Calculated properties

formula  system  theory  remark  net growth per cycle (GPC) of Ir at 100 °C [atoms/nm²]
thermal ALD of Ir on Ir(111) from Ir(hfac)(CO)2, then H2  doses: 10 Pa for 2 s then 100 Pa for 10 s, with 5 s purges, hfac: hexafluoroacetylacetonate  a mean-field microkinetic model on r2SCAN+rVV10//rev-vdW-DF2 (worse than guessing on published processes)  this model missed its lab check; the model has no sink for the precursor's carbon, so any that stays limits growth; no growth of Ir, with solid C favoured; that may be false, as this functional puts deposition too far uphill  0.00